First-principles data

Formula; Symmetry; System; Theory; Remark; Result
rhombohedral Zn3InGaO6; No. 160; under biaxial strain of +3.6% in the (0001) plane; PBEsol; doubtful: the differences between the cells may be largely numerical noise or rounding; hole eff. mass (directional harmonic avg.) 0.960 m0
tetragonal HfSnO4; No. 115; -; PBEsol; -; hole eff. mass (directional harmonic avg.) 1.721 m0
K2Zn6O7; P42/mnm; -0.75% biaxial strain in the (100) plane; r2SCAN; doubtful; hole eff. mass (directional harmonic avg.) 1.413 m0
rhombohedral SrAl2HfO6; No. 155; at 4 gigapascals; rVV10; doubtful; hole eff. mass (directional harmonic avg.) 1.965 m0
trigonal ordered Zn0.5Cd0.5Se; No. 156; under biaxial strain of +1.2% in the (0001) plane; PBE; -; "hole eff. mass (directional harmonic avg.) 0.212 m0; energy difference ΔE with respect to the unstrained lattice 1.931 meV/atom; average of the two in-plane principal stresses (tension taken as positive) 1.042 GPa"
tetragonal ordered Sn0.2Si0.8C; No. 119; sheared by +5.4% between the [100] and [001] axes; GFN1-xTB (tight binding); -; "hole eff. mass (directional harmonic avg.) 0.933 m0; energy difference ΔE with respect to the unstrained lattice 15.10 meV/atom; shearing stress 7.707 GPa"
RbCuTiN2; P-4m2; +3% uniaxial strain along [100], other dimensions held; PBE; -; hole eff. mass (directional harmonic avg.) 1.215 m0
rhombohedral MgZn3S3Se; No. 160; +1% [1-100] uniaxial strain; mBJ; -; hole eff. mass (directional harmonic avg.) 0.591 m0
trigonal HfSnS3Se; No. 156; +1.2% [1-100] uniaxial strain; PBEsol; -; hole eff. mass (directional harmonic avg.) 0.301 m0
rhombohedral Sc2Y2AlN5; No. 160; -; r2SCAN+rVV10; -; hole eff. mass (directional harmonic avg.) 0.419 m0
La2ScAlO6; P-6m2; -; PBEsol; -; hole eff. mass (directional harmonic avg.) 2.237 m0
beta-Si3N4; P63/m; +0.75% biaxial strain in the (0001) plane; PBEsol; -; hole eff. mass (directional harmonic avg.) 1.051 m0
tetragonal ordered Hf0.5Ti0.5O2; No. 115; at 9 gigapascals; GLLB-SC; doubtful; hole eff. mass (directional harmonic avg.) 1.417 m0
monoclinic ordered AlAs0.875Sb0.125; No. 6; [010] axis strained by +2.4%, remaining dimensions unchanged; r2SCAN; -; "hole eff. mass (directional harmonic avg.) 0.325 m0; energy difference ΔE with respect to the unstrained lattice 5.455 meV/atom; uniaxial tensile stress (negative in compression) 3.043 GPa"
orthorhombic TlGaSeTe; No. 69; -; PBE; -; hole eff. mass (directional harmonic avg.) 0.508 m0
monoclinic Ga7AlP3As5; No. 6; under biaxial strain of -1% in the (001) plane; PBEsol; -; "hole eff. mass (directional harmonic avg.) 0.155 m0; energy difference ΔE with respect to the unstrained lattice 2.556 meV/atom; average of the two in-plane principal stresses (tension taken as positive) -1.795 GPa"
trigonal GaSbCl3I3; No. 143; -; PBE+D3(BJ); -; "hole eff. mass (directional harmonic avg.) 0.969 m0; Hill-averaged shear modulus G_H 5.71 GPa; E_VRH 14.66 GPa; elastic stiffness coefficient c11 29.99 GPa; elastic stiffness coefficient c12 10.06 GPa"
Y2InN3; P-3m1; -; r2SCAN; doubtful; hole eff. mass (directional harmonic avg.) 0.596 m0
orthorhombic germanium diselenide (GeSe2); No. 43; under biaxial strain of +1.5% in the (001) plane; r2SCAN; doubtful; hole eff. mass (directional harmonic avg.) 3.071 m0
trigonal InGa3Se3S; No. 156; -; PBE+D3(BJ); -; "hole eff. mass (directional harmonic avg.) 0.241 m0; Hill-averaged shear modulus G_H 18.05 GPa; E_VRH 45.18 GPa; elastic stiffness coefficient c11 86.03 GPa; elastic stiffness coefficient c12 24.44 GPa"
trigonal La2S2Se; No. 164; -; r2SCAN+D3(BJ); doubtful; hole eff. mass (directional harmonic avg.) 1.682 m0
trigonal CdZn5S6; No. 156; -; PBEsol+D3; -; hole eff. mass (directional harmonic avg.) 0.561 m0
trigonal LaYSc2O6; No. 164; (10-10) in-plane biaxial strain of +3%, no out-of-plane cell relaxation; PBE; -; "hole eff. mass (directional harmonic avg.) 1.650 m0; energy difference ΔE with respect to the unstrained lattice 23.28 meV/atom; average of the two in-plane principal stresses (tension taken as positive) 8.337 GPa"
trigonal GaAl2BN4; No. 156; -; PBEsol; -; hole eff. mass (directional harmonic avg.) 0.750 m0
trigonal In5ScN6; No. 157; -; PBEsol; -; hole eff. mass (directional harmonic avg.) 0.366 m0
Ba3ZrTi2O9; Pmm2; -2% uniaxial strain along [001]; PBEsol; doubtful; hole eff. mass (directional harmonic avg.) 1.252 m0
Ba2PbAs2; Cmc21; -; PBEsol; doubtful: the gap is so narrow that the bands may be inverted; hole eff. mass (directional harmonic avg.) 0.243 m0
orthorhombic Ge3SnZr2O9; No. 65; at 12 gigapascals; r2SCAN; doubtful; hole eff. mass (directional harmonic avg.) 1.436 m0
orthorhombic WMo3Se2Te6; No. 44; -; r2SCAN+rVV10; doubtful; hole eff. mass (directional harmonic avg.) 0.720 m0
CsLiH4SO5; Cm; +3% biaxial strain in the (001) plane, other dimensions held; r2SCAN+rVV10; doubtful; hole eff. mass (directional harmonic avg.) 3.438 m0
orthorhombic ordered Sn0.5Ge0.5O; No. 36; -; PBE; -; hole eff. mass (directional harmonic avg.) 0.993 m0
rhombohedral ordered In0.5Al0.5P; No. 160; -; r2SCAN; -; hole eff. mass (directional harmonic avg.) 0.337 m0